Simulation summary

When Rh2 Y1 Zn4 in P4₂/mnm is calculated with SOGGA, the density of states within about 0.4 eV of the Fermi level is 0.442 states/eV per atom. We ran vdW-DF2 on an antimony atom occupying a selenium lattice site (site 1 of 2) in Ag2 Ga2 Se3 Te1 in C2 (1/12 substitution) (remark: doubtful) and found that its net spin moment of the cell is 0.006 μB and its largest spin moment on one atom is 0.000 μB. When Ga1 Mg4 Si1 Sn2 Sr4 in Pm is calculated with PBEsol, the density of states within about 0.4 eV of the Fermi level is 0.301 states/eV per atom. We ran r2SCAN on the (110) surface of WPd5Cu4 in P4/mmm (7.9 Å film) and found that its mean distance to the nearest neighbour is 2.575 Å, its distance between the film's outermost nuclei is 6.055 Å and its shortest distance between two atoms is 2.547 Å.